Calculated properties

MgO (Fm-3m), Hg on Mg's site, charge -1, spin 1/2, about Oh symmetry, nucleus: Mg with 6 O at 2.08 to 2.10 Å, 5.95 Å from the atom with the most spin, mean of 12 alike by PBEsol on HSE06 geometries (remark: the isotropic part lacks core polarization) → isotropic ²⁵Mg hyperfine coupling a -1.71 MHz, axial ²⁵Mg hyperfine coupling b (A∥ = a + 2b) -0.02 MHz